Simulation summary

compound; case; functional; remark; result; lab value
crystalline W3Tc–amorphous HfO2 interface, interfacial oxygen 2 nm⁻²; -; r2SCAN with HSE06 band edges; "a learned potential made the glass; doubtful"; hole barrier 3.84 eV; -
cubic LaSe(100)/β′-TaRu(101); -; r2SCAN+rVV10; -; "work of separation 1.96 J/m²; shortest distance across 2.74 Å; contact potential -2.41 eV"; -
Fm-3m Au(100) on P4/mmm CoPt(001); -; r2SCAN+rVV10; -; "work of separation 3.46 J/m²; shortest distance across 2.56 Å; contact potential 0.60 eV"; -
Im-3m W(110) on I-42d AgGaS2(110); -; r2SCAN+rVV10; -; "shortest distance across 2.41 Å; interface dipole 0.63 eV"; -
cubic AlAs(110)/tetragonal CdSnP2(110) interface; -; r2SCAN+rVV10 with dielectric-dependent hybrid r2SCAN band edges; not checked against measurements; "valence offset (film less substrate) -0.36 eV; conduction offset (film less substrate) 0.59 eV"; -
α-Al(110)/cubic V3Sb(110); -; r2SCAN+rVV10; -; "work of separation 4.57 J/m²; shortest distance across 2.46 Å; contact potential 0.41 eV"; -
A15 Cr3Si(100)/C-type Lu2O3(100); -; r2SCAN+rVV10; this method failed a lab check: work of separation; work of separation 2.40 J/m²; -
junction between Ca0.5Ba0.5ZrO3 and BaZrO3 on a (001) Ca0.5Ba0.5ZrO3 substrate; -; a dielectric-dependent hybrid + SOC; -; "hole barrier from the first layer into the second -0.096 eV; calculated first layer's gap 5.555 eV; calculated second layer's gap 5.284 eV"; -
D88 Ti5Si3(10-10)/cubic BN(110); -; r2SCAN+rVV10; this method failed a lab check: work of separation; work of separation 3.08 J/m²; -
Si/Si0.84375Ge0.0625Sn0.09375 on Si(001); -; HSE06 + SOC; -; "electron barrier from the first layer into the second -0.022 eV; hole barrier from the first layer into the second -0.456 eV; calculated first layer's gap 1.123 eV; calculated second layer's gap 0.645 eV"; -
Sn_Si substitutional impurity at the Ti5Si3(0001)∥Si(111) interface; 1.95 x 10^14 cm^-2; r2SCAN; "another sort of site lies lower; the contact is strongly strained; a lone dopant may differ; an idealized interface; this method failed its lab check"; energy relative to the main interface site (in place of Ti, in the interior of Ti5Si3) 0.78 eV; -
RuB2 in contact with AlGaAs2(001); -; r2SCAN; -; interface energy 1.60 J/m²; -
Se-for-P substitution at the Au/InP interface, Au(001) on InP(001); 1.43 x 10^14 cm^-2; HSE06; "a lone dopant may differ; an idealized interface; the same calculation in r2SCAN failed its lab check on Si and Ge"; "energy relative to the main interface site (in place of P, in the interior of InP) 0.84 eV; energy relative to the main interface site (in place of P, in the fourth atomic layer of InP) 0.29 eV; energy relative to the main interface site (in place of P, in the second atomic layer of InP) 0.00 eV"; -
tetragonal NbP(101)/monoclinic As2Se3(010) interface; -; r2SCAN+rVV10 with HSE06 band edges; this method failed a lab check: a barrier's change between two metals on one substrate; "electron barrier 1.16 eV; hole barrier 0.80 eV"; -
amorphous Si0.6Al0.4O1.8 on GaN; -; r2SCAN with hybrid band edges; a learned potential made the glass; hole barrier 1.537 eV; -
a-SiO2/largely crystalline HfO2 with a layer of (Be,C)Ox, Be:C = 50:50, at 3.6×10¹⁴ cations/cm²; -; r2SCAN; "a learned potential made the glass; this method failed its lab check"; "threshold shift -0.078 V; added thickness 1.278 Å; energy per cation from its crystalline oxide 0.479 eV"; -
LuSi on 6H-SiC(0001); -; r2SCAN with HSE06 band edges; this method failed its lab check; "electron barrier 0.87 eV; hole barrier 2.04 eV"; -
CuSe2 in contact with β-Ga2O3(100); -; r2SCAN; -; interface energy 0.85 J/m²; -
Pm-3m ScPd3(100) on Fd-3m Si(100); -; r2SCAN+rVV10 with HSE06 band edges; this method failed a lab check: a barrier's change between two metals on one substrate; "electron barrier 0.76 eV; hole barrier 0.35 eV"; -
B2 YAg(110)/cubic SnF3(110); -; r2SCAN+rVV10; -; "shortest distance across 2.12 Å; interface dipole -2.02 eV"; -
tetragonal CdSnP2(110)/cubic InP(110) interface; -; r2SCAN+rVV10 with dielectric-dependent hybrid r2SCAN band edges; not checked against measurements; "valence offset (film less substrate) 0.07 eV; conduction offset (film less substrate) -0.18 eV"; -
cubic PbTe(111)/cubic CdTe(111)B interface, lattice match 3; -; r2SCAN+rVV10; this method missed its lab check; "valence offset (film less substrate) 0.03 eV; conduction offset (film less substrate) -0.62 eV"; the interface of PbTe with CdTe: valence band offset 0.135 eV (in size, (111) face, PbTe on CdTe(111)B, photoemission), conduction band offset 1.145 eV (in size, (111) face, PbTe on CdTe(111)B, photoemission)
NbGe2 in contact with Ge(110); -; r2SCAN with HSE06 band edges; -; "electron barrier 0.60 eV; hole barrier 0.05 eV"; -
orthorhombic P(010)/rhombohedral RbHoS2(11-20) interface; -; r2SCAN+rVV10 with HSE06 band edges; 4f levels left out; "valence offset (film less substrate) 1.14 eV; conduction offset (film less substrate) -1.62 eV"; -